Compound, Space group, Case, Functional, Remark, Result
Ag2 Cu1 Ga2, I4mm, -, PBEsol, -, density of states N(E) averaged over approximately EF ± 0.2 eV 0.295 states/eV per atom
Fe2PtPdNi4, Pmm2, -, optB88-vdW+SOC, -, density of states N(E) averaged over approximately EF ± 0.2 eV 0.895 states/eV per atom; largest on-site spin moment 2.966 Bohr magnetons; maximum magnitude of the site-projected orbital moment 0.084 Bohr magnetons
Ca1 Fe1 Sb2, P4/nmm, under 3 GPa pressure, r2SCAN, -, density of states N(E) averaged over approximately EF ± 0.2 eV 0.420 states/eV per atom; largest on-site spin moment 2.825 Bohr magnetons
FeIr4Si2, R-3m, -, OFR2, -, density of states N(E) averaged over approximately EF ± 0.2 eV 0.271 states/eV per atom; spin polarization ratio near the Fermi energy 20.79 %; largest on-site spin moment 3.053 Bohr magnetons
Co1 Fe1 Mn1 Pd1, I4̄m2, -, PBEsol+SOC, not the ground state, density of states N(E) averaged over approximately EF ± 0.2 eV 1.463 states/eV per atom; largest on-site spin moment 2.190 Bohr magnetons; maximum magnitude of the site-projected orbital moment 0.053 Bohr magnetons
VCrIr6, P4/mmm, -, PBEsol, -, density of states N(E) averaged over approximately EF ± 0.2 eV 0.726 states/eV per atom; spin polarization ratio near the Fermi energy 36.59 %; largest on-site spin moment 1.533 Bohr magnetons
Al2 Ta2 Ti1, P4/mbm, -, optB88-vdW, -, density of states N(E) averaged over approximately EF ± 0.2 eV 0.713 states/eV per atom
Ti3Ru, Fm-3m, at 7.5 GPa, AM05, -, density of states N(E) averaged over approximately EF ± 0.2 eV 1.672 states/eV per atom; mean Fermi speed 3.282 10⁵ m/s; largest on-site spin moment 0.000 Bohr magnetons
Ca2Al3Ga5, C222, -, optPBE-vdW, -, density of states N(E) averaged over approximately EF ± 0.2 eV 0.255 states/eV per atom
Co1 Ga1 Ru1 Zr1, F4̄3m, -, optPBE-vdW, -, density of states N(E) averaged over approximately EF ± 0.2 eV 0.161 states/eV per atom; mean Fermi speed 3.318 10⁵ m/s; GH 79.56 GPa; Young's modulus (Voigt–Reuss–Hill average) 207.7 GPa; elastic stiffness coefficient c11 281.5 GPa; elastic stiffness coefficient c12 125.5 GPa
Mo1 Te6 V2, C2/m, -, rVV10, doubtful, density of states N(E) averaged over approximately EF ± 0.2 eV 0.450 states/eV per atom
Ca1 Cu3 Pd1 Zn2, Fmm2, +0.8% (001) biaxial strain, PBEsol, doubtful, density of states N(E) averaged over approximately EF ± 0.2 eV 0.363 states/eV per atom
Au3Cu7, C2/m, -, LDA, -, density of states N(E) averaged over approximately EF ± 0.2 eV 0.287 states/eV per atom
Au2 Sn2 Sr1, P4/nmm, -, PBEsol+D3(BJ), doubtful, density of states N(E) averaged over approximately EF ± 0.2 eV 0.400 states/eV per atom
Ag1 Au3 Cu3, I4mm, -, AM05, -, density of states N(E) averaged over approximately EF ± 0.2 eV 0.291 states/eV per atom
Nb1 Pt1 Sn1 Te6, R3, +1% (0001) biaxial strain, v2-sregTM, doubtful, density of states N(E) averaged over approximately EF ± 0.2 eV 0.463 states/eV per atom
Ga1 Sc3, P6₃/mmc, -, HSE06, -, density of states N(E) averaged over approximately EF ± 0.2 eV 0.904 states/eV per atom
Nb2 Ni1, P4/nmm, -, optPBE-vdW, -, density of states N(E) averaged over approximately EF ± 0.2 eV 1.003 states/eV per atom
Mn2 S4 Ta1, C2/m, -, r2SCAN, doubtful: it relaxed to a cell whose proportions differ from the given one's by over 8%, density of states N(E) averaged over approximately EF ± 0.2 eV 0.218 states/eV per atom; spin polarization ratio near the Fermi energy -24.76 %; largest on-site spin moment 4.256 Bohr magnetons
C2 Pb1 Si1, Pmm2, under 1.5 GPa pressure, rev-vdW-DF2, -, density of states N(E) averaged over approximately EF ± 0.2 eV 0.340 states/eV per atom
Mo1 Ru1, Pm3̄m, -, HISS, -, density of states N(E) averaged over approximately EF ± 0.2 eV 0.685 states/eV per atom; spin polarization ratio near the Fermi energy 55.46 %; largest on-site spin moment 0.889 Bohr magnetons
O5 Sr2 V2, Pmmm, -, PBEsol, -, density of states N(E) averaged over approximately EF ± 0.2 eV 0.482 states/eV per atom; spin polarization ratio near the Fermi energy 0.47 %; largest on-site spin moment 0.325 Bohr magnetons
TaZnTl2, P4/mmm, -, MS2, -, density of states N(E) averaged over approximately EF ± 0.2 eV 0.652 states/eV per atom; mean Fermi speed 4.916 10⁵ m/s
Hf4 Mo1, C2/m, -, r2SCAN, -, density of states N(E) averaged over approximately EF ± 0.2 eV 0.973 states/eV per atom; energy relative to the R3̄m phase 15.06 meV/atom